Simulation summary

| Crystal | Space group | Case | Functional | Average DOS within approximately ±0.4 eV of the Fermi level [states/eV per atom] |
|---|---|---|---|---|
| Mg4Ag6InHg | P2/m | 1 + 1 superlattice | HSE06 | 0.212 |